Calculated properties

When trigonal Ni2CoLa6Ba3 (P-31m, #162) is calculated with PBEsol, the density of states within about 0.4 eV of the Fermi level is 1.171 states/eV per atom, the shear modulus (Hill average) is 8.20 GPa, the Young's modulus (Hill average) is 21.79 GPa, the elastic constant C11 is 37.41 GPa, the elastic constant C12 is 23.42 GPa and the elastic constant C13 is 11.29 GPa.